Computed values

## AuBiTe2 (space group R-3m)
OFR2 results
V/N: 38.2 Å3/atom